Computed values

1. ScLiSn (space group F-43m): GGA-PBEsol volume 20.2 Å³/atom
2. CrHfN2 (space group P-3m1, #164): GGA-PBE volume 10.7 Å³/atom
3. Bi4SeTe5 (space group Cm, #8), at 4 GPa: rev-vdW-DF2 volume 29.9 Å³/atom
4. MgSnSeTe (space group R3m, #160): PBE+D3(BJ) volume 32.4 Å³/atom
5. ZnMg3O4 (space group R-3m, #166): GGA-PBEsol lowest optical phonon at the zone centre (negative if imaginary) 126.2 cm⁻¹, mean electronic relative permittivity 3.574, long-wavelength refractive index (mean over directions) 1.891, birefringence (extraordinary less ordinary index) -0.018
6. Ni4RhCoMg2C2 (space group I4/mmm, #139): GGA-PBEsol lattice constant a 5.365 Å, lattice constant c 7.671 Å, density 7.058 g/cm³, mean distance to the nearest neighbour 2.047 Å
7. HgSnSeTe (space group P4/mmm, #123): PET-OMAD-S (machine-learned potential) shear modulus (Hill average) 20.13 GPa, Young's modulus (Hill average) 53.61 GPa, elastic constant C11 68.91 GPa, elastic constant C12 47.19 GPa, elastic constant C13 30.35 GPa, elastic constant C33 133.8 GPa
8. LuYO3 (space group P-3m1, #164): MACE-MPA-0 (machine-learned potential) (remark: without LO-TO splitting) highest zone-center phonon frequency 572 cm-1